r²SCAN+rVV10 gives CdPrCsS3 (space group Cmcm, #63) a density of 4.46 g/cm³.
DFT (r2SCAN) predicts that Li2K5Te2 (space group P4/nmm, #129) has a density of 1.90 g/cm³, an energy above competing phases of 16 meV/atom, a cohesive energy of 2.16 eV/atom and a states at Fermi level of 0.28 per eV per atom.
DFT (r2SCAN) predicts that Ga12Mg17 (space group I-43m, #217) has a density of 3.72 g/cm³, an energy above competing phases of 52 meV/atom, a cohesive energy of 2.29 eV/atom and a states at Fermi level of 0.32 per eV per atom.
r²SCAN+rVV10 gives Al2MgTe4 (space group R-3m, #166) a density of 4.51 g/cm³, an energy above competing phases of 33 meV/atom and a cohesive energy of 3.42 eV/atom.
DFT (r2SCAN) predicts that Sn3Te2Se (space group Pnma, #62) has a density of 5.97 g/cm³, an energy above competing phases of 17 meV/atom and a cohesive energy of 3.12 eV/atom.
When ScC (Fm-3m) is measured, the density is 3.59 g/cm³. DFT (r2SCAN) predicts that ScC (space group C2/c, #15) has a density of 3.72 g/cm³, a cohesive energy of 6.38 eV/atom and a states at Fermi level of 0.296 per eV per atom.
Measurements on WPbO4 (I41/a) find a density of 8.411 g/cm³ (stolzite, 298 K). r²SCAN+U gives scheelite-type WPbO4 (space group I41/a, #88) a density of 8.36 g/cm³ and an energy above competing phases of -62 meV/atom.
DFT (r2SCAN) predicts that BiScS3 (space group R3m) has a density of 4.75 g/cm³ and a cohesive energy of 4.26 eV/atom.
DFT (r2SCAN) predicts that HfSc3Si4O13N (space group P2/m, #10) has a density of 4.21 g/cm³ and a cohesive energy of 6.85 eV/atom.
DFT-PBEsol gives BePd2B (space group Amm2, #38) a density of 9.22 g/cm³, an energy above competing phases of 106 meV/atom and a states at Fermi level of 0.28 per eV per atom.
r²SCAN+rVV10 gives CdHgGeS4 (space group I-4, #82) a density of 5.24 g/cm³, an energy above competing phases of 7 meV/atom and a cohesive energy of 3.10 eV/atom.
DFT (r2SCAN) predicts that InZrScN (space group P63mc, #186) has a density of 6.36 g/cm³, an energy above competing phases of 9 meV/atom, a cohesive energy of 5.54 eV/atom and a states at Fermi level of 0.22 per eV per atom.